DFT results

At the optB88-vdW//rev-vdW-DF2 level, N₂H₄* → NH₂NH* + H* on Ru(0001) already carrying 5.9 × 10¹⁴ NH/cm² (slab area 1.02 × 10⁻¹⁴ cm² per cell) (remark: not checked against measurements) shows a surface reaction energy ΔE, each adsorbate in its own cell of -0.51 eV. At the RPBE//rev-vdW-DF2 level, the reaction Mo((CH3)3CN)2(CH3NCH2)(N(CH3)2)* → Mo((CH3)3CN)2(N(CH3)2)* + CH3NCH2* on Mo(111) (remark: this method puts whole depositions too far uphill) shows a surface reaction energy ΔE, each adsorbate in its own cell of -2.09 eV.